{"compound": "Cs₂InTiH₆", "space_group": "Fm3̄m", "method": "MACE-MPA-0 (machine-learned potential)", "remark": "without LO-TO splitting", "top optical phonon [cm⁻¹]": 1169}
{"compound": "ordered PbS₀.₅Te₀.₅", "space_group": "P4/mmm", "method": "rSCAN", "energy of formation [eV per atom]": -0.50}
{"compound": "SnSSe", "system": "two-dimensional (2D) nanosheet", "method": "GGA-PBEsol", "hole mass (harmonic mean over directions) [m_e]": 0.381}
{"compound": "ordered WS₁.₇₅Se₀.₂₅", "space_group": "P3m1", "system": "ε_[11̄00] = +2.4%, uniaxial", "method": "PET-OMat-S+D3(BJ) (machine-learned potential)", "volume [Å³ per atom]": 18.2}
{"compound": "SnSiO4", "space_group": "F-43m", "system": "at 1.5 GPa", "method": "GGA-PBEsol", "remark": "doubtful", "hole mass (harmonic mean over directions) [m_e]": 2.517}
{"compound": "Sr₂ZrO₄", "space_group": "Pbam", "system": "under biaxial strain of -1% in the (010) plane", "method": "GGA-PBE", "energy relative to the unstrained cell [meV/atom]": 1.919, "mean in-plane stress, positive in tension [GPa]": -1.880}
{"compound": "ordered Cd₀.₅Zn₀.₅Te", "space_group": "R3m", "method": "GGA-PBE", "bulk modulus [GPa]": 38}
{"compound": "TiPbPBr", "system": "two-dimensional (2D) nanosheet, cell parameters taken from ZrPbPBr", "method": "GGA-PBEsol", "work function [eV]": 4.33}
{"compound": "LiZnPS4", "space_group": "I-4", "method": "GGA-PBE", "lowest optical phonon at the zone centre (negative if imaginary) [cm⁻¹]": 81.59, "mean electronic relative permittivity": 4.804, "long-wavelength refractive index (mean over directions)": 2.192, "birefringence (extraordinary less ordinary index)": 0.035}
{"compound": "α-V₂O₅", "space_group": "Pmmn", "system": "under biaxial strain of -1.5% in the (100) plane", "method": "r²SCAN", "longest distance from O to its first shell of neighbours [Å]": 2.002, "strain normal to the (100) plane [%]": 0.929}
{"compound": "ordered Sn₀.₂Si₀.₈C", "space_group": "I4̄", "method": "GFN1-xTB (tight binding)", "remark": "without LO-TO splitting", "top optical phonon [cm⁻¹]": 784}
{"compound": "ordered In₀.₅Al₀.₅BN₂", "space_group": "R3m", "method": "PET-MAD-S 1.6 (machine-learned potential)", "elastic constant C11 [GPa]": 233.4, "elastic constant C12 [GPa]": 255.4, "elastic constant C13 [GPa]": 103.3, "elastic constant C33 [GPa]": 653.2, "elastic constant C44 [GPa]": 75.31}
{"compound": "BiSbS₃", "system": "two-dimensional (2D) nanosheet, biaxial strain ε_∥ = +6%", "method": "GGA-PBE", "remark": "doubtful", "ionization potential [eV]": 6.31}
{"compound": "cubic perovskite CaTiO₃", "method": "GGA-PBEsol", "mean electron mass [electron masses]": 0.53}
{"compound": "CoB", "space_group": "Cmcm", "system": "under uniaxial strain of +2.4% in the [100] direction, other dimensions fixed", "method": "GGA-PBE", "remark": "without LO-TO splitting", "top optical phonon [cm⁻¹]": 680}
{"compound": "calcite-type ScBO₃", "system": "under biaxial strain of -1% in the (112̄0) plane", "method": "CHGNet 0.3.0 (machine-learned potential)", "energy relative to the unstrained cell [meV/atom]": 1.529, "mean in-plane stress, positive in tension [GPa]": -2.390}